Computed values

* tetragonal strontium tin oxide SrSnO$_{2}$ [No. 99], lattice fixed to that of BaSnO$_{2}$: DFT-PBEsol elastic constant C11 63.07 GPa, elastic constant C12 72.65 GPa, elastic constant C13 22.03 GPa, elastic constant C33 12.88 GPa, elastic constant C44 12.83 GPa
* tetragonal hafnium zirconium niobium oxide HfZr$_{2}$NbO$_{8}$ [No. 121]: PET-OMat-S (machine-learned potential) elastic constant C11 385.5 GPa, elastic constant C12 108.1 GPa, elastic constant C13 48.18 GPa, elastic constant C33 253.3 GPa, elastic constant C44 -9.17 GPa
* hexagonal intermetallic ZnY$_{6}$Ag [No. 187]: SevenNet-l3i5 (machine-learned potential) elastic constant C11 49.44 GPa, elastic constant C12 45.07 GPa, elastic constant C13 41.07 GPa, elastic constant C33 61.79 GPa, elastic constant C44 -10.07 GPa
* cubic intermetallic Cu$_{2}$PdSn [No. 225]: SevenNet-l3i5 (machine-learned potential) elastic constant C11 96.06 GPa, elastic constant C12 128.1 GPa, elastic constant C44 39.24 GPa
* Cd6RuPtC2 [P4/mmm]: MACE-MPA-0 (machine-learned potential) elastic constant C11 128.3 GPa, elastic constant C12 75.33 GPa, elastic constant C13 59.92 GPa, elastic constant C33 137.9 GPa, elastic constant C44 -10.42 GPa
* tetragonal barium zinc bismuth fluoride BaZnBiF [No. 129]: DFT (LDA) (remark: doubtful: the cell is unstable against strain in DFT) elastic constant C11 98.02 GPa, elastic constant C12 37.04 GPa, elastic constant C13 40.11 GPa, elastic constant C33 49.99 GPa, elastic constant C44 -191.9 GPa
* cubic intermetallic RuCu$_{2}$Al [No. 225]: PET-OMat-S (machine-learned potential) elastic constant C11 159.1 GPa, elastic constant C12 173.7 GPa, elastic constant C44 106.2 GPa
* Na2O [Pn-3m]: revPBE elastic constant C11 24.48 GPa, elastic constant C12 28.28 GPa, elastic constant C44 14.21 GPa